Calculated properties

formula; space group; system; method; remark; directionally averaged hole effective mass (harmonic mean) [m0]
Mg3Hf2O7; Cmc21; +4.5% biaxial strain parallel to (001); GGA-PBEsol; doubtful; 1.189
RbSbO2; C2/c; on the lattice of CsSbO2; GGA-PBE; doubtful; 2.728